Simulation summary

With CCSD(T)//ωB97X-D3(BJ), we obtain for the gas-phase ion-pair formation e⁻ + EtCHO → CH2CHO⁻ + CH3⁺ + e⁻ (parent molecule: propanal) (remark: not checked against measurements) a thermochemical threshold energy at 0 K of 11.54 eV.
Calculations on ion-pair production in the gas phase (e + RhO(OH)2 → Rh(OH)2⁺ + O⁻ + e) with CCSD(T)//ωB97X-D3(BJ) (remark: not checked against measurements; some of this molecule's thresholds have a large triples correction; a ground state's spin is unsure) yield a thermochemical threshold energy at 0 K of 11.68 eV.
With r2SCAN-D4//ωB97X-D3(BJ), we obtain for the gas-phase dissociative electron attachment e⁻ + WO2(OH)(OtBu) → WO(OH)(OtBu) + O⁻ (remark: not checked against measurements) a thermochemical threshold energy at 0 K of 5.85 eV.
Calculations on the gas-phase dissociative ionization e⁻ + Et2O → CH3CHOCH2CH3⁺ + H + 2 e⁻ (parent molecule: diethyl ether) with CCSD(T)//ωB97X-D3(BJ) yield a thermochemical threshold energy at 0 K of 10.15 eV.